Calculations on a (010)-oriented surface of CoNiB [Fdd2] (thickness t = 9.2 Å) with HSEsol (remark: doubtful: it includes the strain energy of another functional's geometry) yield a surface energy σ of 2.66 J m⁻².

Calculations on Zr2Ge [P4/nmm] with PET-MAD-S 1.6 (machine-learned potential) yield a volume of 20.4 Å^3/atom.

With r2SCAN, we obtain for Zr2NbSb [P4/mmm] a volume of 21.1 Å^3/atom.

With PBEsol, we obtain for a (100)-oriented surface of Zn2Cr3O8 [C2/m] (thickness t = 14.2 Å) a magnetic moment of 0.46 Bohr magnetons per atom.